Compound; Symmetry; System; Theory; Result
monoclinic GeSi13; Cm; P-on-Si substitution (P_{Si}) (site 8 of 13), doped with 7.69% phosphorus; GFN1-xTB (tight binding); "calculated widest gap near the Fermi level 0.575 eV; calculated gap between filled and empty levels 0.000 eV"
CuAu-ordered CuInS2; P-4m2; Ni substituting for In, 1 in 8; r²SCAN+rVV10; substitution energy 1.19 eV